At the rSCAN level, rock salt BiSc shows a mean density of states in a window of roughly ±0.2 eV centred on EF of 0.158 states/eV per atom and a mean Fermi velocity ⟨vF⟩ of 6.237 10⁵ m/s.